First-principles data

With r²SCAN, we obtain for cubic SnRu₂Mg in Fm3̄m, No. 225 an imaginary part of the interband dielectric function at 0.5 eV of 20, an imaginary part of the interband dielectric function at 0.75 eV of 5.6, an imaginary part of the interband dielectric function at 1 eV of 3.0, an imaginary part of the interband dielectric function at 1.25 eV of 2.3, an imaginary part of the interband dielectric function at 1.5 eV of 2.8 and an imaginary part of the interband dielectric function at 2 eV of 8.2.
Calculations on cubic InRh₄La in F4̄3m, No. 216 with r²SCAN yield an imaginary part of the interband dielectric function at 3 eV of 11 and an imaginary part of the interband dielectric function at 5 eV of 10.
With r²SCAN, we obtain for Zr2Rh in Cmcm an imaginary part of the interband dielectric function at 0.5 eV of 66, an imaginary part of the interband dielectric function at 0.75 eV of 56, an imaginary part of the interband dielectric function at 1 eV of 42, an imaginary part of the interband dielectric function at 1.25 eV of 42, an imaginary part of the interband dielectric function at 1.5 eV of 41 and an imaginary part of the interband dielectric function at 2 eV of 25.
Calculations on orthorhombic Al₃Nb₁₂Ti in Pmmm, No. 47 with r²SCAN yield an imaginary part of the interband dielectric function at 3 eV of 19 and an imaginary part of the interband dielectric function at 5 eV of 11.
Calculations on monoclinic BiZnMg₃ in P2₁/m, No. 11 with r²SCAN yield an imaginary part of the interband dielectric function at 3 eV of 17 and an imaginary part of the interband dielectric function at 5 eV of 3.6.
With r²SCAN, we obtain for hexagonal CuCaP in P6₃/mmc, No. 194 an imaginary part of the interband dielectric function at 0.5 eV of 0.01, an imaginary part of the interband dielectric function at 0.75 eV of 0.01, an imaginary part of the interband dielectric function at 1 eV of 0.00, an imaginary part of the interband dielectric function at 1.25 eV of 0.02, an imaginary part of the interband dielectric function at 1.5 eV of 0.10 and an imaginary part of the interband dielectric function at 2 eV of 10.
Calculations on rhombohedral La₂NCl in R3̄m, No. 166 with r²SCAN yield an imaginary part of the interband dielectric function at 0.5 eV of 29, an imaginary part of the interband dielectric function at 0.75 eV of 24, an imaginary part of the interband dielectric function at 1 eV of 30, an imaginary part of the interband dielectric function at 1.25 eV of 25, an imaginary part of the interband dielectric function at 1.5 eV of 15 and an imaginary part of the interband dielectric function at 2 eV of 4.7.
Calculations on orthorhombic Al₂AuMg in Cmcm, No. 63 with r²SCAN yield an imaginary part of the interband dielectric function at 0.5 eV of 22, an imaginary part of the interband dielectric function at 0.75 eV of 27, an imaginary part of the interband dielectric function at 1 eV of 29, an imaginary part of the interband dielectric function at 1.25 eV of 22, an imaginary part of the interband dielectric function at 1.5 eV of 21 and an imaginary part of the interband dielectric function at 2 eV of 26.
With r²SCAN, we obtain for cubic Al₁₂V in Im3̄, No. 204 an imaginary part of the interband dielectric function at 0.5 eV of 111, an imaginary part of the interband dielectric function at 0.75 eV of 90, an imaginary part of the interband dielectric function at 1 eV of 87, an imaginary part of the interband dielectric function at 1.25 eV of 77, an imaginary part of the interband dielectric function at 1.5 eV of 62 and an imaginary part of the interband dielectric function at 2 eV of 43.
With r²SCAN, we obtain for monoclinic Zn₂Au₈Pt in C2/m, No. 12 an imaginary part of the interband dielectric function at 0.5 eV of 67, an imaginary part of the interband dielectric function at 0.75 eV of 35, an imaginary part of the interband dielectric function at 1 eV of 22, an imaginary part of the interband dielectric function at 1.25 eV of 13, an imaginary part of the interband dielectric function at 1.5 eV of 9.4 and an imaginary part of the interband dielectric function at 2 eV of 9.3.
With r²SCAN, we obtain for hexagonal InV₄GeC₂ in P6̄m2, No. 187 an imaginary part of the interband dielectric function at 3 eV of 17 and an imaginary part of the interband dielectric function at 5 eV of 14.
With r²SCAN, we obtain for monoclinic Au₉Mg₂ in C2/m, No. 12 an imaginary part of the interband dielectric function at 3 eV of 8.4 and an imaginary part of the interband dielectric function at 5 eV of 4.4.
With r²SCAN, we obtain for tetragonal Al₂CuRhLa in P4/nmm, No. 129 an imaginary part of the interband dielectric function at 3 eV of 9.3 and an imaginary part of the interband dielectric function at 5 eV of 7.1.
With r²SCAN, we obtain for monoclinic Ga₄Ni₂La₃ in C2/m, No. 12 an imaginary part of the interband dielectric function at 0.5 eV of 49, an imaginary part of the interband dielectric function at 0.75 eV of 46, an imaginary part of the interband dielectric function at 1 eV of 44, an imaginary part of the interband dielectric function at 1.25 eV of 33, an imaginary part of the interband dielectric function at 1.5 eV of 27 and an imaginary part of the interband dielectric function at 2 eV of 17.
With r²SCAN, we obtain for orthorhombic Ir₃Tb₂Ge₅ in Ibam, No. 72 an imaginary part of the interband dielectric function at 0.5 eV of 62, an imaginary part of the interband dielectric function at 0.75 eV of 31, an imaginary part of the interband dielectric function at 1 eV of 20, an imaginary part of the interband dielectric function at 1.25 eV of 19, an imaginary part of the interband dielectric function at 1.5 eV of 19 and an imaginary part of the interband dielectric function at 2 eV of 13.
Calculations on orthorhombic SnRh₂Ca₂ in Immm, No. 71 with r²SCAN yield an imaginary part of the interband dielectric function at 3 eV of 11 and an imaginary part of the interband dielectric function at 5 eV of 4.0.